DFT results

Compound; Symmetry; Functional; Remark; Mixing enthalpy with respect to Imm2 Y2Sc2In3N7 and Imm2 Y2Sc2Ga3N7 [meV/atom]
Y2Sc2In2GaN7; Imm2; HSEsol; doubtful: it includes the strain energy of another functional's geometry; 21.20